Computed values

Pt_Cu in Sc3Cu3SiGe2 in P31m (1 in every 9 substituted) was studied in HSE, where its ΔE_sub equals -1.46 eV. Cl_Se (site 4 of 4) in TiSnPt2Se8 in P-1 (1 in every 16 substituted) was studied in TM (remark: doubtful: it includes the strain energy of another functional's geometry), where its ΔE_sub equals -0.99 eV.